When amorphous InGaZnO4 generated with a cooling rate of 3 K/ps (defect-free) is calculated with DFT (r2SCAN) (remark: such values missed their lab check; a learned potential made the glass), the mean size of the quadrupole coupling C_Q of ⁶⁷Zn (highest of 7 quenched samples) is 24.0 MHz, the scatter (1σ) of the mean size of the quadrupole coupling C_Q of ⁶⁷Zn (over 7 quenched samples) is 1.2 MHz, the mean size of the quadrupole coupling C_Q of ⁷¹Ga (mean over 7 quenched samples) is 15.9 MHz, the mean size of the quadrupole coupling C_Q of ⁷¹Ga (lowest of 7 quenched samples) is 14.6 MHz, the mean size of the quadrupole coupling C_Q of ⁷¹Ga (highest of 7 quenched samples) is 17.6 MHz and the scatter (1σ) of the mean size of the quadrupole coupling C_Q of ⁷¹Ga (over 7 quenched samples) is 1.0 MHz.
When the iridium (211) surface with adsorbed CH3 (1.09 nm² surface supercell) is calculated with rev-vdW-DF2, the work function at a coverage of 6.4 per nm² is 4.62 eV, the average net Bader charge on each adsorbate at 6.4 nm^-2 is -0.16 e, the work function at a coverage of 8.2 per nm² is 4.86 eV, the average net Bader charge on each adsorbate at 8.2 nm^-2 is -0.14 e, the work function at a coverage of 9.1 per nm² is 4.84 eV and the average net Bader charge on each adsorbate at 9.1 nm^-2 is -0.14 e.
We ran PBE0-D3(BJ)//ωB97X-D3(BJ) on the gas-phase dissociative ionization e⁻ + Mo(NtBu)Br2 → Mo(NtBu)Br⁺ + Br + 2 e⁻ (remark: not checked against measurements) and found that its thermochemical threshold at 0 K is 10.87 eV.
When Cr3Si-type Nb3Sb is calculated with DFT (r2SCAN), the a is 5.281 angstrom. Experimentally, it has a = 5.262 Å (A15).
When the post-reaction complex of the ligand exchange AlH(CH3)2 + Si2H6 → AlH2(CH3) + CH3SiH2SiH3 in the gas phase (in the singlet electronic state) is calculated with ωB97M-V//ωB97X-D3(BJ) (remark: not checked against measurements), the ΔH_298 with respect to the isolated reactants is -23.2 kJ mol⁻¹.
When the reaction CCHCHCHCHO* → CCHCHCHCO* + H* on Rh(211) is calculated with harmonic transition-state theory on r2SCAN+rVV10//rev-vdW-DF2 (remark: the same calculation in rev-vdW-DF2 missed its lab check on barriers; the slab's lower magnetic state isn't used), the log10 kf(200 °C) in s⁻¹ is 8.4, the log10 kf(300 °C) in s⁻¹ is 9.3, the log10 kf(400 °C) in s⁻¹ is 9.9 and the lg(k_rev/s⁻¹) at 300 °C, site-normalised, unit coverages is 5.3.
We ran ωB97M-V/C-PCM//B3LYP-D4 with no outer waters on the aqueous half-reaction [VO2(OH)2]⁻ + H2O + H⁺ + e⁻ ⇌ [VO(OH)3(H2O)]⁻ (remark: the same calculation in ωB97M-V/SMD missed its lab check) and found that its standard redox potential (vs. SHE) is 0.22 V.
When interstitial W in wurtzite GaN (P63mc) (net spin 0 μB at charge +4 and 1 μB at charge +3, in a metastable form at charge +3) is calculated with HISS + one-dimensional multiphonon theory with HSE06 coupling (remark: the carrier changes its orbital on the way; from an extrapolated curve; other routes probably dominate; such values missed their lab check badly, and real capture can be far faster), the direct MPE electron capture cross section at 300 K (initial charge +4) is 1.5e-17 cm².
When an H atom (neighbours In at 1.89 Å (which has 5 O), In at 2.00 Å (5 O), In at 2.18 Å (5 O); nearest O at 2.51 and 2.53 Å) at interstitial H (charge -1; as H on metal; nearest metals In at 1.9 Å, In at 2.0 Å, In at 2.2 Å, Zn at 2.9 Å and In at 3.5 Å) in a-InGaZnO (In:Ga:Zn = 5:1:6) is calculated with DFT (r2SCAN) (remark: such values missed their lab check, which had only other elements; a learned potential made the glass; usually not the lowest form at this charge; includes a lasting rearrangement of the glass), the ²H QCC (C_Q) is 0.048 MHz and the asymmetry parameter η of the electric field gradient tensor is 0.65.
We ran r2SCAN+rVV10 on a surface O atom (bonded to 2 Zr, and to Hf of the adsorbate; 0.3 Å below the adsorbate-free surface's top heavy atom) beside the adsorbed product of the step O-H* + HfCl4 → O-HfCl3* + HCl on hydroxylated monoclinic ZrO2(001), with 7.5 bridging OH per nm² (coverage 0.93 per nm²) (remark: the product may have lower forms) and found that its shortest O–Zr bond is 2.04 angstrom, its maximum bond distance r_max(O–Zr) is 2.15 angstrom and its O–Hf bond length to the adsorbate is 2.11 angstrom.
When gaseous WH2F4 (name: tetrafluorodihydridotungsten) is calculated with CCSD(T)//ωB97X-D3(BJ) (remark: not checked against measurements), the vertical ionization potential is 11.98 eV, the IE_ad (rearranged cation structure) is 8.83 eV, the VEA is 2.06 eV, the adiabatic electron affinity is 2.64 eV and the anion vertical detachment energy is 3.12 eV.
When the gas-phase dissociative electron attachment e⁻ + Zr(OMe)2 → Zr(OMe)⁻ + OCH3 is calculated with PBE0-D3(BJ)//ωB97X-D3(BJ) (remark: not checked against measurements; a ground state's spin is unsure), the thermochemical threshold at 0 K is 4.35 eV.
When gaseous SiCl(OMe) (name: chloro(methoxo)silicon) is calculated with ωB97M-V//ωB97X-D3(BJ), the change in cation energy upon geometry optimization from the neutral structure is -0.63 eV.
When the SiH3⁻ + Rh(CO)2 fragmentation channel in DEA to gaseous Rh(SiH3)(CO)2 is calculated with ωB97M-V//ωB97X-D3(BJ) (remark: not checked against measurements), the thermochemical threshold at 0 K is 1.47 eV.
We ran r2SCAN ΔSCF on r2SCAN+rVV10 geometries on a surface Mo atom (bonded to 10 Mo, and to 2 Cl of the adsorbate; 0.1 Å above the adsorbate-free surface's top heavy atom) beside reacted InCl3 (split into In (on Mo) and 3 × Cl (on Mo)) on uncovered (110) face of molybdenum (surface coverage 0.89 nm⁻²) (remark: its lab check passed, but had no case like this; other products may be lower) and found that its binding energy of the Mo 3d5/2 photoemission line (zero at the Fermi level, calibrated using one measured line) is 227.83 eV, its Mo 3d5/2 chemical shift referenced to the substrate's own Mo 3d5/2 line is -0.06 eV, its initial-state component of the Mo 3d5/2 binding energy shift with respect to the substrate line is 0.15 eV and its final-state term of ΔEB(Mo 3d5/2) relative to the substrate peak is -0.21 eV.
When the reaction O-H* + Mo(MeCp)(CO)2(NO) → O-Mo(CO)2(NO)* + MeCpH (Mo(MeCp)(CO)2(NO) = dicarbonyl(methylcyclopentadienyl)(nitrosyl)molybdenum) on methylated a-SiO2 slab modeling SiOCH, bearing 2.8 Si-CH3 groups and 1.4 OH groups per nm² (1.45 nm² surface unit cell) is calculated with rev-vdW-DF2//r2SCAN+rVV10 (remark: not checked against measurements; one patch of a glass that a learned potential made; the slab may have a lower form), the adsorbed-product state energy with respect to the isolated reactants is 0.07 eV, the reaction energy to the fully separated products, referenced to the separated reactants is 1.06 eV, the ΔE_rxn (separated reactants → separated products, surface annealed) is 0.95 eV and the desorption energy of the gaseous by-product is 1.00 eV.